Simulation summary

[HSE06-D3(BJ)//r2SCAN+rVV10] (10-14) CoCl2, reaction Co(HCOO)* + Cl* → Co vacancy + CoCl(HCOO)(g) at a top Co atom (originally bonded to 5 Cl), A = 1.49 nm² per surface cell (remark: not checked against measurements): desorption energy of the volatile etch product = 2.96 eV
[rev-vdW-DF2//r2SCAN+rVV10] hexacoordinate site on the (100) face of ScF3, reaction ScCl2* + F* → Sc vacancy + ScFCl2(g) at a top Sc atom (originally bonded to 6 F), A = 1.62 nm² per surface cell (remark: not checked against measurements; includes a rearrangement of the surface; the vacancy's form may be peculiar to r2SCAN+rVV10): desorption energy of the volatile etch product = 4.34 eV
[r2SCAN+rVV10] chlorinated monoclinic HfO2(-111), with 9.2 Cl per nm², reaction Hf(tfac)2* + 2 Cl* → Hf vacancy + HfCl2(tfac)2(g) (tfac = trifluoroacetylacetonate) at a top Hf atom (originally bonded to 4 O and 3 Cl), 1.31 nm² cell (remark: not checked against measurements; includes the strain of a crowded layer; may include a rearrangement of the surface): desorption energy of the volatile etch product = 2.00 eV
[RPBE//r2SCAN+rVV10] amorphous Al2O3 (7.2 F nm⁻²), reaction Al(acac)* + 2 F* → Al vacancy + AlF2(acac)(g) at a top Al atom (originally bonded to 2 O and 2 F), A = 1.11 nm² per surface cell (remark: not checked against measurements; one patch of a glass that a learned potential made; the surface is metastable, as it has a lower form): desorption energy of the volatile etch product = 0.67 eV
[HSE06-D3(BJ)//r2SCAN+rVV10] amorphous HfOF2 (a-HfOF2), reaction Hf* + 4 F* → Hf vacancy + HfF4(g) at a top Hf atom (originally bonded to 6 F), A = 1.39 nm² per surface cell (remark: not checked against measurements; one site of one small amorphous model): desorption energy of the volatile etch product = 2.54 eV
[HSE06-D3(BJ)//r2SCAN+rVV10] (10-10) LaCl3, reaction La(CH3)2* + Cl* → La vacancy + LaCl(CH3)2(g) at a top La atom (originally bonded to 8 Cl), A = 1.96 nm² per surface cell (remark: not checked against measurements): desorption energy of the volatile etch product = 4.59 eV
[RPBE//r2SCAN+rVV10] (10-14) NiCl2, reaction Ni(acac)2* → Ni vacancy + Ni(acac)2(g) at a top Ni atom (originally bonded to 5 Cl), A = 1.44 nm² per surface cell (remark: not checked against measurements; another spin state is close in energy; its electronic state is in doubt): desorption energy of the volatile etch product = -1.13 eV
[r2SCAN+rVV10] bare wurtzite ZnO(10-10), reaction ZnCl2(N2H4)* + 2 H* (on O) → Zn vacancy holding 2 H + ZnCl2(N2H4)(g) at a top Zn atom (originally bonded to 3 O), 1.34 nm² cell (remark: not checked against measurements; a state may be metastable): desorption energy of the volatile etch product = 3.87 eV